compound, symmetry, case, measured, method, remark, result
Ge1 Na2 S3 Te1 Zn1, Cm, -, -, r²SCAN, without LO-TO splitting, highest-frequency Γ mode without LO–TO splitting 381 cm-1
Te4As3PCl4, P3m1, -, -, HSE06+D3, -, frequency of the highest optical mode at Γ in the computed cell 306.3 cm-1; alloy formation enthalpy from the P3m1 parent compounds TeAsCl and TePCl -3.718 meV/atom
Cu2 Hg1 In2 Se5, Cm, -, -, PET-OMAD-S (machine-learned potential), -, Debye temperature from elastic constants 194.6 K
Ag6 Al1 Zn1, P-6m2, -, -, HSE06, -, calculated bandgap energy 0.00 eV
Ag1 Ga3 La2, Cm, -, -, SevenNet-l3i5 (machine-learned potential), -, mean atomic volume 24.2 A^3/atom
Al1 C1 Nb1 Zr1, P63mc, -, -, LDA+SOC, doubtful: it includes the strain energy of another functional's geometry, formation energy per atom -0.63 eV atom⁻¹
Mo4 Nb2 Ti1, R3m, -, -, HSEsol, -, calculated bandgap energy 0.00 eV
PdCu2In, P4/mmm, -, -, r²SCAN, -, ρ_0λ within the basal plane 8.684 10⁻¹⁶ Ω m²; ρλ along the c-axis 9.079 10⁻¹⁶ Ω m²
RbScTe2, R-3m, -, -, PET-OMat-S (machine-learned potential), -, mean atomic volume 34.8 A^3/atom
Ba1 Ir2 Ru1, R3m, -, -, r²SCAN, -, mean atomic volume 24.1 A^3/atom
Hf2PbGeO8, Cmm2, -, -, PBEsol, -, electron effective mass 0.33 m₀
Se1 Te1 Zn2, I-42d, -, -, PET-OMat-S+D3(BJ) (machine-learned potential), -, mean atomic volume 25.3 A^3/atom
V6IrGa, Pm-3, -, -, HSE06, -, wavenumber of the lowest-lying optical phonon at the Brillouin zone centre (negative if imaginary) 131.9 cm-1
Pb1 S2 Zn1, Pmn21, -, -, LDA, doubtful: the gap is so narrow that the bands may be inverted, hole eff. mass (directional harmonic avg.) 0.295 m₀
Sb2SSeTe, P21/m, +2% biaxial strain in the (010) plane, -, evGW@r²SCAN, -, calculated lowest direct band-gap energy E_dir 0.762 eV
gamma′-TiCo3, -, -, -, LAK, doubtful, density of states within about 0.2 eV of the Fermi energy 0.719 states/eV per atom; ⟨v_F⟩ 2.893 10⁵ m/s; spin polarization near E_F -92.80 %; largest single-site spin moment (m_max) 1.383 μ_B
manganese telluride (MnTe), Cmc21, "+2.4% biaxial strain in the (100) plane, other dimensions held", "unstrained MnTe (NiAs type, P63/mmc): band gap 1.3 eV (bulk crystal)", r²SCAN, -, calculated bandgap energy 1.99 eV
Ag2 Al2 La1, I4/mmm, -, -, PBEsol, -, second-order elastic constant C33 113.8 GPa; second-order elastic constant C44 36.57 GPa; VRH Poisson's ratio 0.337; longitudinal wave velocity of the polycrystalline aggregate 4.399 km s⁻¹; polycrystalline transverse sound velocity 2.182 km s⁻¹; Debye temperature from elastic constants 264.7 K
orthorhombic barium fluoride, Pnma, -, density 5.409 g/cm³ (orthorhombic), r²SCAN, -, ρ 5.455 g cm⁻³; mean NN distance 2.632 Å; cell parameter a 6.679 Å; cell length b 4.035 Å; c-axis lattice parameter 7.921 Å; mean Ba-site bond distance (CN = 7) 2.673 Å
Ag1 Cu2 I4, P-42m, -2.4% biaxial strain in the (001) plane, -, r²SCAN, "doubtful: the average over energy may be far from the value at the Fermi level itself, and can even change the other way", density of states within about 0.2 eV of the Fermi energy 0.748 states/eV per atom
Al2 As5 B2 Ga1, R3m, -, -, PBEsol, -, VRH shear modulus G 52.15 GPa; modulus of elasticity (Hill average) 130.2 GPa; second-order elastic constant C11 155.3 GPa; second-order elastic constant C12 45.31 GPa; second-order elastic constant C13 43.61 GPa
Ni3B, R-3c, -, -, SevenNet-l3i5 (machine-learned potential), -, second-order elastic constant C44 65.73 GPa; VRH Poisson's ratio 0.368; longitudinal wave velocity of the polycrystalline aggregate 5.813 km s⁻¹; polycrystalline transverse sound velocity 2.660 km s⁻¹; Debye temperature from elastic constants 416.8 K
Mo1 Ta3, P4/mmm, -, -, r²SCAN+D3(BJ)-ATM+SOC, -, calculated bandgap energy 0.00 eV
Cr3 N1, P6322, -, -, PET-OMat-S (machine-learned potential), -, wavenumber of the lowest-lying optical phonon at the Brillouin zone centre (negative if imaginary) 123.8 cm-1
Ba3Mg3Sb2AsH3, R3, -, -, vdW-DF-C09, -, mean atomic volume 24.0 A^3/atom
As1 Cu3 K2 P1 Rb1, R3m, -, -, LDA, -, formation energy per atom -0.32 eV atom⁻¹
F6 Ge1 Li1 Tl1, P312, -, -, PET-MAD-S 1.6 (machine-learned potential), -, second-order elastic constant C44 13.38 GPa; VRH Poisson's ratio 0.310; longitudinal wave velocity of the polycrystalline aggregate 3.239 km s⁻¹; polycrystalline transverse sound velocity 1.701 km s⁻¹; Debye temperature from elastic constants 227.0 K
CS14, R-3m, at 1.5 GPa, -, RS-DDH, -, calculated bandgap energy 3.93 eV
C3 Nb1 Ta1 Ti1, Imm2, -, -, rMS-RPBEl, -, mean atomic volume 10.9 A^3/atom
orthorhombic Sb2Se3, Pnma, -1% biaxial strain in the (010) plane, -, SevenNet-0+D3(BJ) (machine-learned potential), -, strain-induced change in total energy 0.637 meV/atom; average in-plane stress (tensile positive) -0.401 GPa
Mg4HgZnO6, C2/m, -, -, r²SCAN+D3(BJ)-ATM, -, calculated bandgap energy 2.06 eV
zinc-blende germanium carbide, F-43m, -, -, r²SCAN, -, ρ 5.899 g cm⁻³; mean NN distance 1.978 Å; mean nearest-neighbour (NN) distance of germanium for a coordination number of 4 1.978 Å; mean nearest-neighbour (NN) distance of carbon for a coordination number of 4 1.978 Å